Calculated properties

| Crystal | System | Theory | Remark | Occupied defect-level position referred to E_CBM (Kohn-Sham), q = -1, as a hydroxyl beside two trapped electrons [eV] |
|---|---|---|---|---|
| a-In-Ga-Sn-O (In:Ga:Sn = 4:1:1) containing an H_i defect | mean over sites | DD-PBE0 | a learned potential made the glass; not checked against measurements; leaves out levels buried in the valence band, so may be too shallow; some of its traps are shallow in r2SCAN, and may ionise in a larger cell | -1.35 |